DFT results

[DFT (r2SCAN)] amorphous In-Zn-O with In:Zn = 2:1, O atom (bonded to 3 In; to 3 In and 1 Zn without the defect; 1.89 Å from the defect) at an O vacancy (charge +2; the missing O was bonded to 4 In; nearest metals In at 2.4 Å, In at 2.5 Å, In at 2.5 Å, In at 2.7 Å and Zn at 3.5 Å) (remark: not checked against measurements; a learned potential made the glass; without the cell's charged background, about 0.2 eV higher per unit of positive charge; with the core hole its sign may differ): initial-state oxygen 1s core-electron binding energy minus its mean value in the film without defects = -0.09 eV, O 1s binding energy shift without final-state effects, relative to the same atom in the absence of the defect = -0.28 eV
[DFT (r2SCAN)] amorphous In-Ga-O with In:Ga = 2:1, O atom (bonded to 2 In and 1 Ga; to 3 In without the defect; 2.40 Å from the defect) at interstitial H (charge -1; as H on metal; nearest metals In at 1.8 Å, In at 2.0 Å, Ga at 2.7 Å, In at 3.5 Å and In at 3.6 Å) (remark: not checked against measurements; a learned potential made the glass; usually not the lowest form at this charge; includes a lasting rearrangement of the glass; without the cell's charged background, about 0.2 eV higher per unit of positive charge; with the core hole its sign may differ): initial-state oxygen 1s core-electron binding energy minus its mean value in the film without defects = -0.27 eV, O 1s binding energy shift without final-state effects, relative to the same atom in the absence of the defect = -0.15 eV
[DFT (r2SCAN)] amorphous In-Ga-Zn oxide (In:Ga:Zn = 2:3:1), O atom (neighbours Ga at 1.85 Å (which has 4 O), Zn at 2.02 Å (4 O), Ga at 2.15 Å (6 O), In at 2.17 Å (5 O); 3.77 Å from the defect) at an O vacancy (charge +2; the missing O was bonded to 1 In, 2 Ga and 1 Zn; nearest metals In at 2.0 Å, Ga at 2.0 Å, Zn at 2.2 Å, Ga at 2.4 Å and Ga at 3.4 Å) (remark: not checked against measurements; a learned potential made the glass; includes a lasting rearrangement of the glass; without the cell's charged background, about 0.2 eV higher per unit of positive charge; with the core hole its sign may differ): initial-state oxygen 1s core-electron binding energy minus its mean value in the film without defects = 0.39 eV, O 1s binding energy shift without final-state effects, relative to the same atom in the absence of the defect = 0.73 eV
[DFT (r2SCAN)] amorphous In-Ga-Zn oxide (In:Ga:Zn = 1:4:1), O atom (bonded to 2 Ga and 1 Zn; 3.03 Å from the defect) at an O vacancy holding two H (charge +2; as one H on metal and a hydroxyl; the missing O was bonded to 1 In, 1 Ga and 2 Zn; nearest metals Zn at 1.9 Å, Zn at 2.0 Å, Ga at 2.2 Å, In at 2.4 Å and Ga at 3.5 Å) (remark: not checked against measurements; a learned potential made the glass; the structure isn't a minimum in HSE06; without the cell's charged background, about 0.2 eV higher per unit of positive charge; with the core hole its sign may differ): initial-state oxygen 1s core-electron binding energy minus its mean value in the film without defects = 0.21 eV, O 1s binding energy shift without final-state effects, relative to the same atom in the absence of the defect = 0.12 eV
[DFT (r2SCAN)] amorphous In-Zn-O with In:Zn = 5:1, O atom (bonded to 4 In; 2.96 Å from the defect) at an O vacancy holding one H (charge -1; as H on metal; the missing O was bonded to 3 In; nearest metals In at 1.8 Å, In at 2.1 Å, In at 2.4 Å, In at 3.4 Å and In at 3.6 Å) (remark: not checked against measurements; a learned potential made the glass; it may ionize in a larger cell; metals trap two of the electrons, and in HSE06 such forms are almost never as stable as charge +1; without the cell's charged background, about 0.2 eV higher per unit of positive charge; with the core hole its sign may differ): initial-state oxygen 1s core-electron binding energy minus its mean value in the film without defects = 0.09 eV, O 1s binding energy shift without final-state effects, relative to the same atom in the absence of the defect = 0.00 eV
[DFT (r2SCAN)] amorphous Ga-Zn-O with Ga:Zn = 5:1, O atom (of a hydroxyl; neighbours Ga at 1.91 Å (which has 4 O), Zn at 1.98 Å (4 O), Zn at 2.24 Å (5 O); H at 1.005 Å; 1.01 Å from the defect) at an O vacancy holding two H (charge +2; as one H on metal and a hydroxyl; the missing O was bonded to 3 Ga; nearest metals Ga at 1.8 Å, Ga at 1.8 Å, Ga at 2.5 Å, Ga at 3.3 Å and Ga at 3.4 Å) (remark: not checked against measurements; a learned potential made the glass; without the cell's charged background, about 0.2 eV higher per unit of positive charge; with the core hole its sign may differ): initial-state oxygen 1s core-electron binding energy minus its mean value in the film without defects = 0.85 eV, O 1s binding energy shift without final-state effects, relative to the same atom in the absence of the defect = 1.75 eV
[DFT (r2SCAN)] amorphous Ga-Zn oxide (Ga:Zn = 1:5), O atom (bonded to 1 Ga and 2 Zn; 2.95 Å from the defect) at an O vacancy holding one H (charge +1; as H on metal; the missing O was bonded to 1 Ga and 2 Zn; nearest metals Zn at 1.7 Å, Zn at 1.8 Å, Ga at 2.9 Å, Zn at 3.0 Å and Zn at 3.5 Å) (remark: not checked against measurements; a learned potential made the glass; without the cell's charged background, about 0.2 eV higher per unit of positive charge; with the core hole its sign may differ): initial-state oxygen 1s core-electron binding energy minus its mean value in the film without defects = -0.46 eV, O 1s binding energy shift without final-state effects, relative to the same atom in the absence of the defect = 0.01 eV
[DFT (r2SCAN)] In-Ga-Zn oxide (amorphous, 2:1:3 metal atomic ratio), O atom (bonded to 1 In, 1 Ga and 2 Zn; to 2 In, 1 Ga and 2 Zn without the defect; 3.48 Å from the defect) at interstitial H (charge -1; as H on metal; nearest metals Zn at 1.9 Å, In at 1.9 Å, Zn at 2.1 Å, Zn at 2.2 Å and In at 3.4 Å) (remark: not checked against measurements; a learned potential made the glass; usually not the lowest form at this charge; includes a lasting rearrangement of the glass; without the cell's charged background, about 0.2 eV higher per unit of positive charge; with the core hole its sign may differ): initial-state oxygen 1s core-electron binding energy minus its mean value in the film without defects = 0.20 eV, O 1s binding energy shift without final-state effects, relative to the same atom in the absence of the defect = 0.07 eV
[DFT (r2SCAN)] amorphous Ga-Zn-O with Ga:Zn = 2:1, O atom (bonded to 3 Ga; 2.80 Å from the defect) at an O vacancy (charge +2; the missing O was bonded to 2 Ga and 1 Zn; nearest metals Zn at 2.2 Å, Ga at 2.9 Å, Ga at 3.4 Å, Ga at 3.4 Å and Zn at 3.4 Å) (remark: not checked against measurements; a learned potential made the glass; includes a lasting rearrangement of the glass; without the cell's charged background, about 0.2 eV higher per unit of positive charge; with the core hole its sign may differ): initial-state oxygen 1s core-electron binding energy minus its mean value in the film without defects = -0.28 eV, O 1s binding energy shift without final-state effects, relative to the same atom in the absence of the defect = -0.61 eV
[DFT (r2SCAN)] amorphous InGaZnO₄ (a-InGaZnO₄), O atom (bonded to 2 In, 1 Ga and 1 Zn; to 1 In, 1 Ga and 1 Zn without the defect; 3.60 Å from the defect) at an O vacancy with one H 2.3 Å away (charge +1; as H on metal; the missing O was bonded to 1 In, 1 Ga and 2 Zn; the metals nearest to the vacant site are Ga at 2.0 Å, Zn at 2.2 Å, Zn at 2.4 Å, In at 3.0 Å and Ga at 3.1 Å) (remark: not checked against measurements; a learned potential made the glass; without the cell's charged background, about 0.2 eV higher per unit of positive charge; with the core hole its sign may differ): initial-state oxygen 1s core-electron binding energy minus its mean value in the film without defects = -0.24 eV, O 1s binding energy shift without final-state effects, relative to the same atom in the absence of the defect = 0.49 eV
[DFT (r2SCAN)] amorphous Ga-Zn-O with Ga:Zn = 1:2, O atom (bonded to 4 Zn; 3.81 Å from the defect) at an O vacancy (charge +2; the missing O was bonded to 1 Ga and 2 Zn; nearest metals Zn at 2.4 Å, Ga at 2.4 Å, Zn at 3.0 Å, Zn at 3.2 Å and Zn at 3.5 Å) (remark: not checked against measurements; a learned potential made the glass; without the cell's charged background, about 0.2 eV higher per unit of positive charge; with the core hole its sign may differ): initial-state oxygen 1s core-electron binding energy minus its mean value in the film without defects = -0.26 eV, O 1s binding energy shift without final-state effects, relative to the same atom in the absence of the defect = 0.17 eV
[DFT (r2SCAN)] amorphous In-Ga-Zn oxide (In:Ga:Zn = 3:2:1), O atom (bonded to 2 Ga and 1 Zn; 3.41 Å from the defect) at an O vacancy (charge +2; the missing O was bonded to 1 In, 1 Ga and 2 Zn; nearest metals Ga at 2.3 Å, Zn at 2.3 Å, Zn at 2.5 Å, In at 2.6 Å and Zn at 3.1 Å) (remark: not checked against measurements; a learned potential made the glass; without the cell's charged background, about 0.2 eV higher per unit of positive charge; with the core hole its sign may differ): initial-state oxygen 1s core-electron binding energy minus its mean value in the film without defects = -0.09 eV, O 1s binding energy shift without final-state effects, relative to the same atom in the absence of the defect = -0.14 eV
[DFT (r2SCAN)] In-Ga-Zn oxide (amorphous, 1:3:6 metal atomic ratio), O atom (bonded to 4 Zn; 2.64 Å from the defect) at interstitial H (charge -1; as H on metal; nearest metals Zn at 1.7 Å, Ga at 1.7 Å, Zn at 2.5 Å, Zn at 2.9 Å and Zn at 3.1 Å) (remark: not checked against measurements; a learned potential made the glass; usually not the lowest form at this charge; without the cell's charged background, about 0.2 eV higher per unit of positive charge; with the core hole its sign may differ): initial-state oxygen 1s core-electron binding energy minus its mean value in the film without defects = -0.35 eV, O 1s binding energy shift without final-state effects, relative to the same atom in the absence of the defect = -0.42 eV